First-principles data

Compound, Symmetry, Method, Position of the strongest infrared absorption band [cm-1], IR intensity of the most intense mode [km/mol], Total IR intensity [km/mol], "ωLO,max [cm-1]", experimental value
wurtzite aluminium phosphide, -, DFT-r2SCAN, 438, 652, 1025, 498, "AlP (cubic, F-43m): zone-centre LO phonon 15 THz"
InGeMoO6, "P42nm, No. 102", r2SCAN+U and HSE06, 391, 3377, 11616, 792, -